DFT results

With DFT-LDA, we obtain for a nanosheet of YCI (space group C2/m) (number of layers: 1) a DOS near E_F (about ±0.2 eV) of 0.299 states/eV per atom.
With DFT (PBE), we obtain for the (110) surface of VMn (space group Pm-3m) (4.0 Å film) (remark: doubtful) a DOS near E_F (about ±0.2 eV) of 1.212 states/eV per atom.
With DFT (PBE), we obtain for the (112̄0) AgAl surface (space group R3̄m) (4.4 Å thick) a DOS near E_F (about ±0.2 eV) of 0.707 states/eV per atom.
Calculations on the (0001) surface of TaGeSi (space group P3212) (8.9 Å film) with r2SCAN meta-GGA (remark: doubtful) yield a DOS near E_F (about ±0.2 eV) of 0.666 states/eV per atom.
With DFT (PBEsol), we obtain for a film, in (110) orientation, of RhPd (approximately 8 Å thick, {100} in cubic notation) a DOS near E_F (about ±0.2 eV) of 1.769 states/eV per atom.
With DFT (PBE), we obtain for the (10-10) surface of α-Ta2C (space group P-3m1) (8.0 Å film) a DOS near E_F (about ±0.2 eV) of 0.829 states/eV per atom.
Calculations on Si₂CGe (space group P6₃mc) with DFT (PBEsol) yield a DOS near E_F (about ±0.2 eV) of 0.218 states/eV per atom.
Calculations on the (101̄0) hcp cadmium metal surface (space group P6₃/mmc) (15.2 Å thick) with DFT (PBEsol) (remark: doubtful) yield a DOS near E_F (about ±0.2 eV) of 0.342 states/eV per atom.
Calculations on the (100) orthorhombic nickel monogermanide surface (space group Pnma) (5.4 Å thick) with DFT (PBE) yield a DOS near E_F (about ±0.2 eV) of 0.557 states/eV per atom.
Calculations on the (110) ZrTaC₂ surface (space group P4/mmm) (6.9 Å thick) with DFT (PBEsol) yield a DOS near E_F (about ±0.2 eV) of 0.281 states/eV per atom.
With DFT (PBEsol), we obtain for the (111) Rb₂SbCl₆ surface (space group Fm3̄m) (5.8 Å thick) a DOS near E_F (about ±0.2 eV) of 0.354 states/eV per atom.
With DFT (PBE), we obtain for the (001) Ta₄C₅ surface (space group I4/m) (4.4 Å thick) (remark: doubtful) a DOS near E_F (about ±0.2 eV) of 0.124 states/eV per atom.
With DFT (PBE), we obtain for the (101̄0) epsilon-tantalum mononitride surface (space group P6̄2m) (12.0 Å thick) a DOS near E_F (about ±0.2 eV) of 0.351 states/eV per atom.
Calculations on 2H-lanthanum(II) bromide with PBE+D3(BJ) yield a DOS near E_F (about ±0.2 eV) of 1.441 states/eV per atom.
Calculations on the (001) rocksalt lanthanum monoantimonide surface (space group Fm3̄m) (12.9 Å thick) with DFT (PBEsol) yield a DOS near E_F (about ±0.2 eV) of 0.115 states/eV per atom.
Calculations on hcp Au (space group P63/mmc) with DFT-LDA yield a DOS near E_F (about ±0.2 eV) of 0.302 states/eV per atom and an average Fermi velocity of 12.86 10⁵ m/s.
With r2SCAN meta-GGA, we obtain for the (100) surface of Pd4S (space group P-421c) (5.1 Å film) a DOS near E_F (about ±0.2 eV) of 0.952 states/eV per atom.
Calculations on the (112̄0) TiTaRu₄Al₂ surface (space group R3̄m) (10.7 Å thick) with r2SCAN meta-GGA yield a DOS near E_F (about ±0.2 eV) of 0.352 states/eV per atom.
With DFT (PBEsol), we obtain for the (100) surface of Ni2GeSi (space group P21) (9.2 Å film) a DOS near E_F (about ±0.2 eV) of 0.378 states/eV per atom.
With DFT-LDA, we obtain for Al₃In (space group I4/mmm) a DOS near E_F (about ±0.2 eV) of 0.423 states/eV per atom and an average Fermi velocity of 14.10 10⁵ m/s.
With WC, we obtain for rocksalt indium(III) nitride (space group Fm3̄m) a DOS near E_F (about ±0.2 eV) of 0.033 states/eV per atom.
With DFT (PBE), we obtain for the (111) surface of L12 Cu3Au (space group Pm-3m) (11.0 Å film) (remark: doubtful) a DOS near E_F (about ±0.2 eV) of 0.388 states/eV per atom.
Calculations on the (110) AuCdSb surface (space group F4̄3m) (11.8 Å thick) with DFT-LDA yield a DOS near E_F (about ±0.2 eV) of 0.303 states/eV per atom.
Calculations on the (001) surface of ZrSi₂ (zirconium disilicide) (space group Fddd) (4.5 Å thick) with RPBE (remark: doubtful) yield a DOS near E_F (about ±0.2 eV) of 0.808 states/eV per atom.
Calculations on the (100) Sr₂Pb₃ surface (space group P4/mbm) (12.6 Å thick) with DFT (PBE) yield a DOS near E_F (about ±0.2 eV) of 0.587 states/eV per atom.
Calculations on the (112̄0) Nb₂CN surface (space group P3m1) (8.1 Å thick) with r2SCAN meta-GGA yield a DOS near E_F (about ±0.2 eV) of 0.490 states/eV per atom.
With r2SCAN meta-GGA, we obtain for the (001) B20 chromium monosilicide surface (11.4 Å thick) (remark: doubtful) a DOS near E_F (about ±0.2 eV) of 0.886 states/eV per atom.
Calculations on the (010) Pt2Mo-type VNi₂ surface (3.5 Å thick) with DFT (PBEsol) yield a DOS near E_F (about ±0.2 eV) of 2.194 states/eV per atom.
Calculations on a nanosheet of HfPtS₂Te₂ (space group Pm) (number of layers: 1) with r2SCAN+rVV10 yield a DOS near E_F (about ±0.2 eV) of 0.261 states/eV per atom.
With DFT-LDA, we obtain for a nanosheet of NbMoSe₄ (space group Cm) (number of layers: 1) a DOS near E_F (about ±0.2 eV) of 0.639 states/eV per atom.
With DFT (PBEsol), we obtain for the (112̄0) ZrTi₂ surface (space group P6̄m2) (4.7 Å thick) a DOS near E_F (about ±0.2 eV) of 1.712 states/eV per atom.
With r2SCAN meta-GGA, we obtain for a nanosheet of ZrMoSe₂Te₂ (space group Pm) (2-layer) a DOS near E_F (about ±0.2 eV) of 0.528 states/eV per atom.